Computed values

When the etch step *Ga + *OH + HF(g) + H2O(g) → *Ga-F + H2O(g) + H2O(g) (HF turning OH into H2O, with H2O as the proton's relay) on GaAs(110), with one OH on each top Ga and one H on each top As (1.35 nm² cell) is calculated with r²SCAN+rVV10 (remark: not checked against measurements; a better way to the gas may need less; the surface is metastable, as it has a lower form), the highest overall barrier between any state and a later state, with the desorption step counted is 1.54 eV.
We ran RPBE//r²SCAN+rVV10 on the ligand transfer Cl* + H(Me2amd) → Me2amd* + HCl (Me2amd = N,N'-dimethylacetamidinate), which hands Me2amd to a top Cu atom (originally bonded to 4 Cl) on (001) CuCl₂ (1.67 nm^2 surface supercell) (remark: r2SCAN+rVV10 missed its lab check on barriers; a higher saddle may lie on the way; a lower magnetic state may exist; a lower path may exist; a surface atom is also pulled from its site; its electronic state is in doubt; the product has a lower form; the saddle may be that of another motion) and found that its highest overall barrier between any state and a later state, with the desorption step counted is 1.45 eV.
We ran r²SCAN+rVV10 on the reaction O-H* + Ta(NMe2)5 → O-Ta(NMe2)4* + HNMe2 (first ligand exchange) on hydroxylated α-Al₂O₃ substrate, (0001) face, bridging OH site density 15.3 nm⁻² (periodic surface cell, 1.37 nm²) (remark: this method missed its lab check on barriers; includes a rearrangement after desorption) and found that its energetic span δE, max(Ej − Ei) with state j after state i, desorption included is 1.28 eV.
When the reaction O-H* + Ti(NMe2)4 → O-Ti(NMe2)3* + HNMe2 (first ligand exchange) on anatase TiO₂(001) with a terminal hydroxyl coverage of 4.7 OH/nm² (periodic surface cell, 1.28 nm²) is calculated with RPBE//r²SCAN+rVV10 (remark: r2SCAN+rVV10 missed its lab check on barriers; no saddle was found), the energetic span δE, max(Ej − Ei) with state j after state i, desorption included is 0.01 eV.